According to r²SCAN, the nearest metal to an H on metal at an O vacancy holding one H (charge -1; with two electrons trapped on metals) in a-GaZnO (Ga:Zn = 5:1) (remark: such values missed their lab check; a learned potential made the glass) has a mean absolute ⁶⁷Zn quadrupolar coupling constant C_Q over 4 sites where that atom is Zn of 21.9 MHz, a smallest absolute ⁶⁷Zn quadrupole coupling constant C_Q among 4 sites occupied by Zn of 13.6 MHz, a greatest magnitude of C_Q = e²qQ/h for ⁶⁷Zn among 4 sites where the species is Zn of 28.6 MHz and a 1σ spread in the magnitude of C_Q(⁶⁷Zn) across 4 Zn sites of 6.9 MHz.

At the LAK on r2SCAN geometries level, a metal with a share of the trapped electrons at interstitial H (charge -1; with two electrons trapped on metals) in a-GaZnO (Ga:Zn = 1:2) (remark: such values missed their lab check; a learned potential made the glass; some sites may ionize in a larger cell; most sites include a lasting rearrangement of the glass; most sites are probably less stable than at charge +1) shows a mean absolute ⁶⁷Zn quadrupolar coupling constant C_Q over 38 sites where that atom is Zn of 26.5 MHz, a smallest absolute ⁶⁷Zn quadrupole coupling constant C_Q among 38 sites occupied by Zn of 13.6 MHz, a greatest magnitude of C_Q = e²qQ/h for ⁶⁷Zn among 38 sites where the species is Zn of 48.4 MHz, a 1σ spread in the magnitude of C_Q(⁶⁷Zn) across 38 Zn sites of 9.0 MHz, an average of abs(C_Q) for zinc-67 over the 7 sites where it is bound to 2 O of 42.1 MHz and an average of abs(C_Q) for zinc-67 over the 30 sites where it is bound to 3 O of 23.2 MHz.

According to LAK on r2SCAN geometries, the nearest metal to an H on metal at interstitial H (charge -1) in amorphous oxide with a metal composition of In:Ga:Zn = 2:3:1 (remark: such values missed their lab check; a learned potential made the glass; some sites include a lasting rearrangement of the glass; most sites probably have a lower form) has a mean absolute ⁶⁷Zn quadrupolar coupling constant C_Q over 6 sites where that atom is Zn of 22.4 MHz, a smallest absolute ⁶⁷Zn quadrupole coupling constant C_Q among 6 sites occupied by Zn of 8.0 MHz, a greatest magnitude of C_Q = e²qQ/h for ⁶⁷Zn among 6 sites where the species is Zn of 41.7 MHz, a 1σ spread in the magnitude of C_Q(⁶⁷Zn) across 6 Zn sites of 12.6 MHz, a magnitude of the ⁶⁷Zn quadrupole coupling constant C_Q (e²qQ/h), mean of 3 sites bonded to 3 O and 1 H of 26.5 MHz and a magnitude of the ⁶⁷Zn quadrupole coupling constant C_Q (e²qQ/h), mean of 3 sites bonded to 4 O and 1 H of 18.4 MHz.

According to HSE06 on r2SCAN geometries, the nearest metal to an H on metal at an O vacancy holding one H (charge -1; with two electrons trapped on metals) in a-GaZnO (Ga:Zn = 1:1) (remark: such values missed their lab check; a learned potential made the glass; some sites may ionize in a larger cell; some sites aren't minima in HSE06; some sites include a lasting rearrangement of the glass) has a mean absolute ⁶⁷Zn quadrupolar coupling constant C_Q over 11 sites where that atom is Zn of 27.3 MHz, a smallest absolute ⁶⁷Zn quadrupole coupling constant C_Q among 11 sites occupied by Zn of 16.9 MHz, a greatest magnitude of C_Q = e²qQ/h for ⁶⁷Zn among 11 sites where the species is Zn of 41.5 MHz and a 1σ spread in the magnitude of C_Q(⁶⁷Zn) across 11 Zn sites of 7.0 MHz.

At the r²SCAN level, the metal atom (of those within 4 Å) whose 1s level changes most at interstitial H (charge +1) in amorphous In-Zn oxide (In:Zn = 1:2) (remark: such values missed their lab check; a learned potential made the glass; some sites aren't minima in HSE06; some sites include a lasting rearrangement of the glass) shows a mean absolute ⁶⁷Zn quadrupolar coupling constant C_Q over 21 sites where that atom is Zn of 23.2 MHz, a smallest absolute ⁶⁷Zn quadrupole coupling constant C_Q among 21 sites occupied by Zn of 8.5 MHz, a greatest magnitude of C_Q = e²qQ/h for ⁶⁷Zn among 21 sites where the species is Zn of 51.7 MHz, a 1σ spread in the magnitude of C_Q(⁶⁷Zn) across 21 Zn sites of 9.9 MHz, an average of abs(C_Q) for zinc-67 over the 17 sites where it is bound to 4 O of 21.8 MHz and an average of abs(C_Q) for zinc-67 over the 3 sites where it is bound to 5 O of 21.8 MHz.

At the r²SCAN level, a metal with a share of the trapped electrons at an O vacancy holding one H (charge -1; with two electrons trapped on metals) in amorphous oxide with a metal composition of In:Ga:Zn = 5:1:6 (remark: such values missed their lab check; a learned potential made the glass; most sites may ionize in a larger cell; most sites are probably less stable than at charge +1) shows a mean absolute ⁶⁷Zn quadrupolar coupling constant C_Q over 11 sites where that atom is Zn of 18.0 MHz, a smallest absolute ⁶⁷Zn quadrupole coupling constant C_Q among 11 sites occupied by Zn of 7.9 MHz, a greatest magnitude of C_Q = e²qQ/h for ⁶⁷Zn among 11 sites where the species is Zn of 33.5 MHz, a 1σ spread in the magnitude of C_Q(⁶⁷Zn) across 11 Zn sites of 8.7 MHz, a mean absolute ⁷¹Ga NQCC (C_Q) across 5 sites where that atom is Ga of 26.6 MHz and a lowest gallium-71 quadrupolar coupling magnitude C_Q across 5 sites where the atom is gallium of 10.8 MHz.